Within binary-encounter-Bethe (BEB) theory on G0W0 levels//ωB97X-D3(BJ), gaseous GeMe3(NHtBu) (name: (tert-butylamino)trimethylgermane) (remark: not checked against measurements) is found to have a total cross section for ionization by electron impact at 70 eV of 28.0 Å², a total cross section for ionization by electron impact at 100 eV of 26.9 Å², a total cross section for ionization by electron impact at 200 eV of 21.0 Å², a total cross section for ionization by electron impact at 500 eV of 12.1 Å² and a total cross section for ionization by electron impact at 1000 eV of 7.28 Å².

Li on Ga's site next to interstitial Li in wurtzite GaN (space group P63mc) (charge 0, spin 1/2, about Cs symmetry, nucleus: N with 4 Ga at 1.93 to 1.95 Å, 2.98 Å from the atom with the most spin, mean of 2 alike) was studied in HSE06, where its smallest-magnitude principal value of the ¹⁴N hyperfine tensor equals 0.56 MHz, its ¹⁴N A-tensor eigenvalue of intermediate magnitude equals 0.61 MHz, its A(¹⁴N) principal value (largest in magnitude) equals 10.0 MHz and its core spin-polarisation contribution to the ¹⁴N Fermi contact term equals -3.08 MHz.

Within r2SCAN-D4//ωB97X-D3(BJ), the gas-phase dissociative electron attachment e⁻ + Co(CO)(NO)(thf) → Co(CO)(thf)⁻ (as loosely held pieces) + NO (thf: tetrahydrofuran) (remark: not checked against measurements; the double hybrid and the other functionals disagree) is found to have a thermochemical reaction threshold ΔE(0 K) of 2.51 eV.

Within PBEsol on HSE06 geometries, an In_Zr center in monoclinic zirconium dioxide (charge 0, spin 1/2, about C1 symmetry, nucleus: Zr with 7 O at 2.09 to 2.20 Å, 2.09 Å from the atom with the most spin) (remark: a lower, rearranged state exists) is found to have a ⁹¹Zr quadrupole coupling constant CQ of -34.1 MHz and an atomic spin population (Voronoi partitioning) of -0.014 electrons.

the aqueous conversion of [Zr(C3H2O4)2(OH)(H2O)2]⁻ (pentagonal bipyramidal, singlet, ligand bound by 4 carboxyl O) to [Zr(C3H2O4)(C3H3O4)(OH)2]⁻ (octahedral, singlet, ligand bound by 4 carboxyl O, protonated at carboxyl O) (balanced by liquid water; ligand, in any protonation state: malonate) was studied in LC-ωPBE-D3(BJ)/SMD//B3LYP-D4 with no outer waters (remark: not checked against measurements), where its ΔG° at 25 °C equals 14.7 kJ mol⁻¹.

The etch step (*Ge)(*GeF)(*Si)SiF → the surface without it + SiF2(g) (SiF2 leaving, with its neighbour's F; once the site has reacted with 1 F2) on bare Si0.5Ge0.5(100), with buckled dimers (p(2×2)) (1.22 nm² cell) was studied in HSE06-D3(BJ)//r2SCAN+rVV10 (remark: for the first to leave a perfect terrace; its k-points omit Γ, so the gap may be too wide; one random arrangement of the alloy), where its theoretical thin-slab band gap including surface states after the reaction step and removal of any gaseous product equals 0.71 eV, its E_HOMO − E_vac of the slab (after the step, any gaseous product desorbed) equals -5.04 eV and its lowest unoccupied eigenvalue of the reacted slab, referenced to the vacuum level, with no gas-phase products present equals -4.33 eV.

the aqueous cleavage of the Si-H bond of SiH(NH2)2-H (a cluster model of hydrogen-rich nitride or polysilazane) by HF2⁻ (3 further explicit waters, etchant at 1 mol/L, associative path) was studied in LC-ωPBE-D3(BJ)/SMD//B3LYP-D4 (remark: this method missed its lab check), where its relative Gibbs energy of IM3 at 25 °C (bond broken, new group bound to the center, separated reactants = 0) equals 17.8 kJ mol⁻¹, its relative Gibbs energy of TS4 (hydrogen transfer, 25 °C, separated reactants taken as zero) equals 21.3 kJ mol⁻¹ and its Gibbs energy ΔG of the post-reactive complex relative to the reactants at infinite separation (25 °C) equals -103.5 kJ mol⁻¹.

α-Ga₂O₃:Hf (R-3c) with 1.56% of Ga replaced by Hf (6.5 × 10^20 cm^-3) (regularly spaced neutral dopants, constrained to the pristine r2SCAN cell, no SO coupling) was studied in LAK on r2SCAN geometries (remark: not checked against measurements), where its center of gravity of the hafnium d level in the conduction band referenced to the valence band maximum equals 6.32 eV, its conduction-band Hf d-level bottom (VBM set to zero) equals 6.18 eV, its Hf d-level top in the CB (relative to VBM) equals 6.53 eV, its electron occupancy of the resonant Hf d level in the CB equals 0.0 % and its weight on the Hf site of the Hf d level in the CB equals 58 %.